First-principles data

Q: What does DFT-LDA give for the (10-10) surface of ZrTa2 in P63/mmc (9.6 Å film) (remark: doubtful: it includes the strain energy of another functional's geometry)?
A: The E_surf is 2.43 J/m^2.

Q: What does r²SCAN give for the (110) surface of WMo2Cr in P4mm (4.3 Å film)?
A: The E_surf is 3.05 J/m^2.

Task: estimate the PET-OMat-S (machine-learned potential) result for the (110) surface plane of CsCl-type IrYb (thickness t = 9.3 Å).
Answer: E_surf 1.40 J/m^2

Q: What does r²SCAN give for the (010) surface plane of Ga2Co in Cmcm, no. 63 (thickness t = 12.6 Å)?
A: The E_surf is 1.39 J/m^2.

Task: estimate the EAM (force field) result for the (10-10) surface plane of Au2Pt7 in P-31m, no. 162 (thickness t = 8.4 Å).
Answer: E_surf 1.93 J/m^2

Task: estimate the GGA-PBEsol result for the (100) surface of Ta4N5 in I4/m (3.4 Å film).
Answer: E_surf 2.23 J/m^2

Task: estimate the HSE result for the (010) surface of La3GaSi in P21/m (7.3 Å film) (remark: doubtful: it includes the strain energy of another functional's geometry).
Answer: E_surf 0.99 J/m^2

Q: What does SevenNet-l3i5 (machine-learned potential) give for the (100) surface of MnFeHfSi2 in I-4m2 (3.7 Å film)?
A: The E_surf is 2.31 J/m^2.